{"compound": "spinel Lu2MgS4", "system": "+2.4% biaxial strain in the (001) plane", "method": "DFT (PBEsol)", "energy relative to the unstrained cell [meV/atom]": 5.851, "mean in-plane stress, positive in tension [GPa]": 1.699}
{"compound": "orthorhombic W2C", "system": "-0.8% biaxial strain in the (001) plane", "method": "DFT (PBE)", "volume [Å³/atom]": 12.5}
{"compound": "YRe2SiC", "space_group": "Cmcm", "system": "+1.5% uniaxial strain along [100], other dimensions held", "method": "DFT (PBEsol)", "density of states within about 0.2 eV of the Fermi level [states/eV per atom]": 0.438, "energy relative to the unstrained cell [meV/atom]": 2.497, "uniaxial stress, positive in tension [GPa]": 4.227}
{"compound": "Mo2Re2S7Se", "space_group": "P3m1", "system": "+1.5% biaxial strain in the (0001) plane", "method": "PBE+D3(BJ)", "volume [Å³/atom]": 17.6}
{"compound": "MgHfO3", "space_group": "C2/m", "method": "WC", "mean electron effective mass [m_e]": 0.41}
{"compound": "ZnMgGe2O6", "space_group": "R3", "method": "HSE06@PBE", "calculated band gap [eV]": 4.89}
{"compound": "MoTi3Si3Ge", "space_group": "Pm", "system": "+2% biaxial strain in the (001) plane", "method": "PET-MAD-S 1.6 (machine-learned potential)", "energy relative to the unstrained cell [meV/atom]": 7.171, "mean in-plane stress, positive in tension [GPa]": 3.668}
{"compound": "Al3As2P", "space_group": "P3m1", "method": "DFT-LDA", "remark": "without LO-TO splitting", "highest zone-center phonon frequency [cm-1]": 433}